DFT results

| Formula | Case | Functional | Remark | Core-level In 3d binding-energy shift (relative to its element's mean in the defect-free film) [eV] |
|---|---|---|---|---|
| a-InGaZnO4 | In atom (with a share of the trapped electrons; neighbours O at 2.17, 2.22 and 2.23 Å; nearest metal Zn at 2.58 Å; 1.42 Å from the defect) at an O vacancy holding one H (charge -1; as H on metal; the missing O was bonded to 1 In and 3 Zn; nearest metals In at 1.4 Å, Zn at 2.2 Å, Zn at 2.4 Å, Zn at 3.0 Å and In at 3.2 Å) | HSE06 ΔSCF on r2SCAN geometries | not checked against measurements; a learned potential made the glass; metals trap two of the electrons, and in HSE06 such forms are almost never as stable as charge +1; includes a lasting rearrangement of the glass; without the cell's charged background, about 0.2 eV higher per unit of positive charge | -0.35 |